DFT results

tetragonal perovskite PTO, Er-on-Ti substitution by DFT (r2SCAN) (remark: this charge state isn't settled) -> Q_Bader(Er), q = +1 2.18 e